Simulation summary

CdPbSe2 in No. 123 was studied in M06-SX, where its calculated Eg equals 0.0 eV.
AgCu4Ir in No. 156 (uniaxial [11-20] strain of +1%) was studied in HISS, where its calculated Eg equals 0.0 eV.
Within HSE06+D3, MgV2O2F8 in C2/m (-2% biaxial strain in the (001) plane) is found to have a calculated Eg of 5.5 eV.
Within GLLB-SC, strontium peroxide in No. 15 is found to have a calculated Eg of 5.8 eV.
Within r²SCAN, Al3Ag4Co in No. 160 ((0001)-layered antiferromagnetic order) is found to have a calculated Eg of 0.0 eV.
Mo2Ti2Nb3 in No. 166 was studied in HISS, where its calculated Eg equals 0.0 eV.
Within HSE, zinc-blende beryllium telluride (+1.6% isotropic strain within the (111) plane) is found to have a calculated Eg of 2.6 eV. As measured, unstrained BeTe (F-43m) has a band gap of 2.8 eV.
SnIn2ZnP4 in No. 42 was studied in HSE, where its calculated Eg equals 1.5 eV.
Within HSE, KRb2As in No. 194 is found to have a calculated Eg of 0.5 eV.
Ag2CuPCl6 in No. 146 was studied in HSE06+D3, where its calculated Eg equals 3.0 eV.
Within rev-vdW-DF2, NiV in No. 221 is found to have a calculated Eg of 0.0 eV.
Within HSEsol, IrCaNaH6 in No. 129 is found to have a calculated Eg of 4.6 eV.
Within HSE, WMoIr2Ru4 in Amm2 is found to have a calculated Eg of 0.0 eV.
Ni5U in No. 216 (+3% isotropic strain within the (001) plane) was studied in GAM, where its calculated Eg equals 0.0 eV.
Lu8O8H7F in No. 160 (P = 10 GPa) was studied in DD-r2SCANH, where its calculated Eg equals 5.2 eV.
Within mBEEF, CdPbF4 in No. 123 is found to have a calculated Eg of 3.6 eV.